Computed values

monoclinic HfO2 (P21/c), Nb on Hf's site next to a vacancy of O, on the O site with 3 Hf neighbours at a mean 2.08 Å, net spin 1 μB at charge -2 and 2 μB at charge -3, in a metastable form at charge -2 / HSE06 hybrid DFT (remark: a lower electronic state was found; the spin is unsure; such barriers missed their lab check, and real ones can be far lower) / classical electron-capture energy barrier from the crossing of the configuration-coordinate curves, initial charge -2 0.06 eV / non-radiative electron-capture barrier by Marcus theory, starting from charge state -2 0.05 eV
the gas-phase reaction GeCl3(OiPr) → GeCl3(OH) + propene / ωB97M(2)//PBE0-D3(BJ) (remark: not checked against measurements) / reaction enthalpy at 298 K 71.0 kJ/mol
gaseous TiCl3(NSi2H6), name: trichloro(disilylamido)titanium / r2SCAN-D4//ωB97X-D3(BJ) (remark: not checked against measurements) / IE_v 9.77 eV / EA_vert 1.50 eV / AEA 2.18 eV / anion VDE 2.56 eV
Si(111) with one H on each top Si atom, etch step (*Si)GeCl3 + H(g) → *Si• + GeHCl3(g) (H• breaking the last Ge-Si back bond, from the Ge side), A = 1.15 nm² per surface cell / HSE06-D3(BJ)//r2SCAN+rVV10 with a ωB97M-V cluster correction (remark: not checked against measurements; its electronic state is in doubt) / energy of the adsorbed product state with respect to the separated reactants -0.79 eV / desorption energy of the volatile product 0.43 eV
orthorhombic titanium disilicide (Cmcm), isolated [001] nanowire with a diameter of 0.55 nm, made, 6-atom Ti₂Si₄ repeat unit / PBEsol on rescaled r2SCAN geometries (remark: this method missed its lab check on elements' work functions) / Φ 4.50 eV
N(O) substitutional point defect at the 180° domain wall with (100) wall plane in FE orthorhombic Pca2_1 Hf₀.₅Zr₀.₅O₂, X2^- mode keeps its sign across the DW, polar layers unshifted, [001] layered cation ordering, q = -1, O_3c site at (0.25, 0.75, 0.25) in the nonpolar reference cell, 1 defect/51 Å² of DW, DW motion by O shifts inside the cation tetrahedra / r2SCAN on r2SCAN+rVV10 geometries (remark: not checked against measurements; depends on the cell's width) / total barrier to moving the same area of domain wall with no defect present 0.292 eV
TiN(001)–amorphous Al₂O₃–TiN(001) junction with O added at an areal density of 5.2 nm⁻², O atom (bonded to 5 Ti at 2.06 to 2.27 Å; 0.1 Å from the defect's centre; in the electrode's outer plane) at an N vacancy (in the electrode's outer plane) in a stack / PBEsol ΔSCF on r2SCAN geometries (remark: atoms' shifts narrowly missed their lab check; one small model of the interface; the stack has a lower, rebuilt form; includes a wider rearrangement of the stack; atoms move off their sites) / O 1s CLS vs. the same atom with the defect absent 0.59 eV / contribution of initial-state effects to the oxygen 1s XPS shift compared with the same atom without the defect 1.16 eV / final-state contribution to the O 1s core-level shift relative to the same atom without the defect -0.57 eV
amorphous SiO₂ film surface with an areal OH density of 4.1/nm², reaction O-H* + MoF6 → O-MoF5* + HF at a full inhibitor layer of trimethoxy(propyl)silane (bound by Si(nPr)(OMe)3 + H* → SiC5H13O2* + CH4O; 2.8 per nm²), less one molecule per cell,, 1.45 nm² periodic slab, gas held at 10 Pa / transition-state theory on optB88-vdW//r2SCAN+rVV10 (remark: not checked against measurements; one patch of a glass that a learned potential made; the slab has a lower form; with estimated vibrations) / Arrhenius activation energy of the reaction from the adsorbed state at 400 °C 1.03 eV / log10 of the forward rate constant from the adsorbed state (s⁻¹) at 400 °C 3.4 / decadic logarithm of the reverse reaction rate constant, k in s⁻¹, at 400 °C 8.0 / log10 of the reaction probability at 400 °C -7.9
cubic tungsten (Im-3m), freestanding 0.46 nm (111) film, at 300 K, for charge transport in the [10-1] direction in a slab of 5 atomic planes / PBEsol on rescaled r2SCAN geometries (remark: not checked against measurements; very sensitive to the Fermi level) / width-normalized ballistic conductance at ΔEF = -0.2 eV 4.69 G₀/nm / width-normalized ballistic conductance at ΔEF = -0.1 eV 4.41 G₀/nm / width-normalized ballistic conductance at ΔEF = +0.1 eV 1.43 G₀/nm / width-normalized ballistic conductance at ΔEF = +0.2 eV 2.45 G₀/nm
amorphous oxide of In and Zn in the atomic ratio 1:2, In atom (bonded to 6 O; 3.49 Å from the defect) at an O vacancy (charge 0; the missing O was bonded to 2 In and 2 Zn; nearest metals In at 1.5 Å, Zn at 1.9 Å, In at 2.6 Å, Zn at 3.0 Å and Zn at 3.0 Å) / LAK on r2SCAN geometries (remark: such values missed their lab check, which had only other elements; a learned potential made the glass; the sign means little, as η is near 1) / QCC C_Q for In-115 117 MHz
amorphous oxide of In and Ga in the atomic ratio 1:2, In atom (bonded to 5 O; 2.01 Å from the defect) at an O vacancy (charge +2; the missing O was bonded to 4 In; nearest metals In at 2.0 Å, In at 2.2 Å, In at 2.5 Å, Ga at 3.2 Å and In at 3.5 Å) / r2SCAN meta-GGA (remark: not checked against measurements; a learned potential made the glass; includes a lasting rearrangement of the glass; without the cell's charged background, about 0.2 eV higher per unit of positive charge; with the core hole its sign may differ) / initial-state In 1s core-level binding energy shift relative to the In average in the defect-free film 0.00 eV / ΔEB(In 1s, initial state) with respect to the same site in the defect-free cell 0.19 eV
elementary step NiI* → Ni* + I* on the (110) surface of NiAl with mixed Al/Ni termination / harmonic transition-state theory on optB88-vdW//rev-vdW-DF2 (remark: the same calculation in rev-vdW-DF2 missed its lab check on barriers) / log10 of the rate constant of the forward reaction in s⁻¹ at 200 °C 7.9 / log10 of the rate constant of the forward reaction in s⁻¹ at 300 °C 8.7 / log10 of the rate constant of the forward reaction in s⁻¹ at 400 °C 9.2 / base-10 logarithm of the per-site reverse rate constant in s⁻¹ at 300 °C and unit coverages 10.6
gas-phase dissociation InH2(SiMe3) → InH(SiMe3) + H / PBE0-D3(BJ)//ωB97X-D3(BJ) (remark: not checked against measurements) / bond cleavage energy at 0 K 2.83 eV
amorphous mixed oxide of indium, gallium and zinc in the atomic proportions 2:1:3, O atom (bonded to 1 In and 2 Zn; 3.97 Å from the defect) at interstitial H (charge -1; as H on metal; nearest metals Ga at 1.7 Å, Zn at 2.0 Å, Zn at 2.4 Å, Zn at 2.8 Å and Zn at 3.2 Å) / HSE06 on r2SCAN geometries (remark: such values missed their lab check; a learned potential made the glass; usually not the lowest form at this charge) / ¹⁷O quadrupole coupling constant (C_Q) 5.67 MHz
gas-phase dissociation InCl3(thf)⁺ → InCl3 + THF⁺, thf: tetrahydrofuran / ωB97M-V//ωB97X-D3(BJ) (remark: not checked against measurements) / dissociation energy at 0 K 0.46 eV
orthorhombic LuNiGa₄ (Cmcm), structure optimized with r2SCAN, axes chosen so that b > c > a / r2SCAN + Boltzmann transport with a constant mean free path (remark: not checked against measurements) / orbital contribution to the transverse MR ratio (3-axis avg., B·λ = 100 T·nm) 2.6 % / orbital contribution to the transverse MR ratio (3-axis avg., B·λ = 1000 T·nm) 55 % / longitudinal Lorentz-force magnetoresistance Δρ/ρ0 (three-axis mean, B × mean free path = 100 T nm) 1.6 % / longitudinal Lorentz-force magnetoresistance Δρ/ρ0 (three-axis mean, B × mean free path = 1000 T nm) 25 %
amorphous In-Ga-Zn oxide (In:Ga:Zn = 1:1:4), Zn atom (bonded to 4 O; 3.57 Å from the defect) at interstitial H (charge -1; as a hydroxyl; nearest metals Zn at 2.2 Å, Zn at 2.4 Å, Zn at 2.4 Å, Ga at 2.6 Å and In at 2.9 Å) / r2SCAN meta-GGA (remark: such values missed their lab check; a learned potential made the glass; it may ionize in a larger cell; metals trap two of the electrons, and in HSE06 such forms are almost never as stable as charge +1) / ⁶⁷Zn NQCC (C_Q) 17.8 MHz / η (EFG) 0.51
amorphous Si3N4 with 4.3 NH2 and 4.3 NH per nm², reaction [C5H7O2]* + Ru(dmbd)(CO)3 → [C5H7O2]Ru(dmbd)(CO)2* + CO (Ru(dmbd)(CO)3 = tricarbonyl(2,3-dimethylbutadiene)ruthenium) at a full inhibitor layer of acetylacetone (enol) (bound by Hacac + NH2* → C5H7O2* + NH3; 3.4 per nm²), 1.16 nm² cell / r2SCAN+rVV10 (remark: not checked against measurements; its edge-sharing tetrahedra may be unusually reactive; one patch of a glass that a learned potential made; the slab has a lower form) / reaction energy before product desorption, relative to the separated reactants 0.53 eV / overall energy change of reaction from isolated reactants to isolated products 0.76 eV
tetragonal Nb₅Cu₄Si₄ (I4/m), r2SCAN-optimized geometry / PBEsol + Boltzmann transport with a constant mean free path (remark: the same calculation in r2SCAN missed its lab check) / low-field ordinary Hall constant at 295 K for a field applied along the a direction (positive if hole-like) 0.949 ×10⁻¹⁰ m³/C / ordinary weak-field Hall coefficient at 295 K with the field along the c axis (negative for electron-like carriers) -8.10 ×10⁻¹⁰ m³/C / 295 K ordinary Hall coeff. (low field, avg. over directions, − for electrons, + for holes) -2.07 ×10⁻¹⁰ m³/C
gas-phase formation of In(CH₃)₂Cl and Al(CH₃)₃ from In(CH₃)₃ and Al(CH₃)₂Cl via ligand exchange / collision-limit rate theory on PBE0-D3(BJ)//ωB97X-D3(BJ) (remark: not checked against measurements; no saddle was found, and the real rate may be far lower) / base-10 logarithm of an upper limit to the limiting high-pressure rate constant k∞ in cm³ molecule⁻¹ s⁻¹ at 100 °C -11.3 / base-10 logarithm of an upper limit to the limiting high-pressure rate constant k∞ in cm³ molecule⁻¹ s⁻¹ at 200 °C -11.1 / base-10 logarithm of an upper limit to the limiting high-pressure rate constant k∞ in cm³ molecule⁻¹ s⁻¹ at 300 °C -10.9 / base-10 logarithm of an upper limit to the limiting high-pressure rate constant k∞ in cm³ molecule⁻¹ s⁻¹ at 400 °C -10.7
4H-SiC (P63mc), Ge on C's site, 4H polytype, hexagonal (h) C site, charge +2, 2 unpaired electrons, no free-carrier scattering, 1e20 defects/cm³, averaged over directions / r2SCAN + T-matrix and Boltzmann transport (remark: this method missed its lab check on dopants that give free carriers; the defect's scattering is probably a little low; leaves out scattering by the defect's spin or reorientation; rough, as its electronic state depends on the k-points; the force constants are rough; sensitive to a small gap between the defect's levels) / phononic thermal conductivity kph at 200 K 205 W/mK / phononic thermal conductivity kph at 400 K 102 W/mK / phononic thermal conductivity kph at 600 K 73.0 W/mK
acetylacetone (enol) adsorbed on TiN(111), with a full layer of O in the places of the next N, coverage 1.08 per nm², reacted: split into C5H7O2 (on Ti) and H (on O), 1 O-H bond opened / vdW-DF2 (remark: not checked against measurements; an idealized termination; other products may be lower) / E_ads for reactive adsorption from the gas phase (negative if exothermic) -2.09 eV
first transition state in the aqueous cleavage of the Si-O bond of Si(CH=CH2)(OH)2-OSiH3 (a cluster model of a low-k film or a silane's monolayer) by acid hydrolysis with H3O⁺, 3 further explicit waters, etchant at 1 mol/L, associative path; at this point: Si-O forms and 2 H transfers / ωB97M-V/SMD//B3LYP-D4 / Si-O Wiberg bond order (bond to the leaving group) 0.46 / IAO charge on the central Si atom 1.76 e / IAO charge q(O) of the leaving atom -0.89 e / Wiberg bond order (WBO) of the forming silicon–oxygen bond 0.37
low-density non-crystalline InGaZnO₄ (mass density 5.24 g/cm³), In atom (neighbours O at 2.06, 2.08, 2.16, 2.16 and 2.23 Å; nearest metal In at 3.21 Å; 4.41 Å from the defect) at an O vacancy (charge +1; the missing O was bonded to 1 In and 2 Zn; nearest metals Zn at 2.0 Å, In at 2.2 Å, Zn at 2.9 Å, Ga at 3.1 Å and Ga at 3.3 Å) / HSE06 on r2SCAN geometries (remark: a learned potential made the glass; it may ionize in a larger cell; this form is never the stable one in HSE06) / spin-up minus spin-down s-electron count in the atomic PAW sphere 0.009 electrons / p-projected spin density integrated over the atomic PAW sphere 0.000 electrons / net spin of d character in the atom's projector augmented-wave sphere 0.000 electrons